Simulation summary

We ran r²SCAN on Hf3Ni5(001) (Cmcm) (remark: on the Ni side of (001), next to Hf and Ni) and found that its energy of CH4's fragments side by side in r2SCAN is -1.09 eV.